Computed values

compound & space group & functional & remark & B/G & compressional wave velocity [km s⁻¹] & transverse acoustic velocity [km s⁻¹] & Debye sound velocity v_D [km s⁻¹] & Debye temperature (Θ_D) [K] & glass limit of κ_lat [W m-1 K-1] \\
\hline
Pb2CdTeO6 & C2/c, #15 & r²SCAN & - & 2.98 & 4.30 & 2.07 & 2.33 & 286 & 0.80 \\
copper zinc sulfide (CuZnS2) & R3m, #160 & r²SCAN & metallic, and in good metals electrons carry most of the heat & 2.89 & 5.28 & 2.57 & 2.89 & 326 & 0.83 \\
MnSi4P4 & P1, #1 & r²SCAN & metallic, and in good metals electrons carry most of the heat & 1.31 & 8.30 & 5.11 & 5.64 & 661 & 1.6 \\
lutetium osmium boride (Lu2OsB6) & Pbam, #55 & r²SCAN & metallic, and in good metals electrons carry most of the heat & 1.08 & 6.82 & 4.39 & 4.82 & 663 & 1.8 \\
ErCu4Cd & F-43m & r²SCAN & metallic, and in good metals electrons carry most of the heat & 2.11 & 4.42 & 2.38 & 2.66 & 321 & 0.84 \\
intermetallic MgIr2Sn & P4/mmm, #123 & r²SCAN & metallic, and in good metals electrons carry most of the heat & 2.46 & 4.62 & 2.37 & 2.65 & 315 & 0.83 \\
ErIrSn & P-62m & r²SCAN & metallic, and in good metals electrons carry most of the heat & 2.83 & 3.92 & 1.92 & 2.16 & 234 & 0.57 \\
Ag3(SeO4)F & P-43m & r²SCAN & - & 13.0 & 3.60 & 0.95 & 1.08 & 132 & 0.51 \\
SnV(PO4)2 & P21/m & r²SCAN+U & - & 1.15 & 5.33 & 3.38 & 3.72 & 484 & 1.3 \\
Ag2CdSnTe3S & Cm, #8 & r²SCAN+rVV10 & - & 3.56 & 3.29 & 1.49 & 1.68 & 160 & 0.36 \\
La4Pd3Sn & Pmm2 & r²SCAN & metallic, and in good metals electrons carry most of the heat & 3.54 & 3.46 & 1.57 & 1.77 & 174 & 0.40 \\
TiCuGeAs & P4/nmm, #129 & r²SCAN & metallic, and in good metals electrons carry most of the heat & 1.75 & 5.54 & 3.16 & 3.51 & 422 & 1.1 \\
titanium cobalt germanide (Ti2Co3Ge) & P6_3/mmc, #194 & r²SCAN & metallic, and in good metals electrons carry most of the heat & 4.27 & 5.73 & 2.42 & 2.74 & 351 & 1.1 \\
lanthanum rhodium iridium silicide (La2Rh3IrSi4) & P-4m2, #115 & r²SCAN & metallic, and in good metals electrons carry most of the heat & 2.63 & 5.28 & 2.65 & 2.98 & 341 & 0.87 \\
zirconium titanium selenide (Zr3TiSe8) & R-3m, #166 & r²SCAN+rVV10 & - & 1.99 & 3.29 & 1.80 & 2.01 & 203 & 0.44 \\
Ag3PO4 & R3c & r²SCAN & - & 6.64 & 3.93 & 1.39 & 1.58 & 197 & 0.65 \\